Calculated properties

[LAK on r²SCAN geometries] amorphous InGaZnO4, Ga atom (bonded to 4 O; 2.30 Å from the defect) at an O vacancy (charge +2; the missing O was bonded to 1 In, 2 Ga and 1 Zn; nearest metals Ga at 2.3 Å, In at 2.4 Å, Ga at 2.5 Å, Ga at 2.8 Å and Zn at 2.9 Å) (remark: such values missed their lab check; a learned potential made the glass): gallium-71 quadrupolar coupling C_Q = 38.1 MHz
[LAK on r²SCAN geometries] Ga2O3 (amorphous), Ga atom (bonded to 4 O; 3.78 Å from the defect) at interstitial H (charge -1; as a hydroxyl; nearest metals Ga at 2.5 Å, Ga at 2.6 Å, Ga at 2.6 Å, Ga at 2.7 Å and Ga at 3.0 Å) (remark: such values missed their lab check; a learned potential made the glass; metals trap two of the electrons, and in HSE06 such forms are almost never as stable as charge +1): gallium-71 quadrupolar coupling C_Q = -10.3 MHz